DFT results

| Compound | Symmetry | Case | Functional | Remark | Result | measured |
|---|---|---|---|---|---|---|
| trigonal Se | P3221 | +2% uniaxial strain along [0001], other dimensions held | HSE06@PBE | - | theoretical energy band gap 0.84 eV | unstrained Se (P3121): band gap 1.74 eV |
| Cu2InAlO4 | P-3m1 | +3% biaxial strain parallel to (10-10), zero out-of-plane strain | HSE06 | - | theoretical minimum direct band gap 3.024 eV | - |
| Rb2Co4O7 | C2/m | - | PBE+U | - | cell volume per atom 12.0 Å³ per atom | - |
| Sc3In2N5 | R-3m | - | r2SCAN | - | cell volume per atom 11.9 Å³ per atom | - |
| H2MnFeO4 | Pmc2_1 | - | PET-OMat-S (machine-learned potential) | - | cell volume per atom 8.9 Å³ per atom | - |
| Zn4ZrSb2As2 | P4/mmm | +1.5% biaxial strain in the (001) plane | r2SCAN | doubtful | strain energy per atom 3.267 meV per atom | - |
| InGa3N4 | Cm | -1% equibiaxial strain in (100) | PBE | - | hole effective mass m_h* harmonically averaged over directions 0.306 mₑ; strain energy per atom 2.834 meV per atom; mean in-plane stress σ_∥ (positive = tensile) -3.468 GPa | - |
| CdInAlO4 | Imma | - | PBE | - | formation energy -1.87 eV atom⁻¹ | - |